Computed values

| Compound | Method | Remark | Result |
|---|---|---|---|
| hexagonal PbI2(0001)/cubic GaAs(110) interface, lattice match 2 | r²SCAN+rVV10 | - | work of separation 0.204 J/m²; shortest distance across 3.81 Å; interface dipole -0.146 eV |
| fcc Cu(100)/anti-Ruddlesden–Popper Ca4Bi2O(001) interface | r²SCAN+rVV10 | this method failed a lab check: work of separation | work of separation 1.27 J/m² |